Simulation summary

* Pd8 Ti2 Y1 (C2/m, #12): r²SCAN absorptive part of the interband relative permittivity at 0.5 eV 65, absorptive part of the interband relative permittivity at 0.75 eV 43, absorptive part of the interband relative permittivity at 1 eV 34, absorptive part of the interband relative permittivity at 1.25 eV 27, absorptive part of the interband relative permittivity at 1.5 eV 24, absorptive part of the interband relative permittivity at 2 eV 24
* La5Ni2Ge (I4/mcm): r²SCAN absorptive part of the interband relative permittivity at 3 eV 12, absorptive part of the interband relative permittivity at 5 eV 5.8